DFT results

## BaRu2Al9 in No. 191, vacancy-mediated barium self-diffusion, path: the easiest
r2SCAN on a learned potential's paths results
migration barrier Em: 1.80 eV